cubic Laves phase yttrium dialuminide, (100) surface plane, 2 Al termination above Y | r2SCAN | WF 4.15 eV
La$_4$NiSn$_8$ (Pmm2), (100) surface plane, La$_2$Sn$_4$ termination above La$_2$NiSn$_4$ | r2SCAN | WF 3.50 eV